zinc-blende GaAs (space group F-43m), Mn on Ga's site, charge -1, 5 unpaired electrons
functional: r2SCAN meta-GGA
radial distance R of the 4 nearest As atoms from Mn: 2.49 angstrom
Mn–As stretching force constant for the 4 nearest As neighbors: 5.6 eV/Å²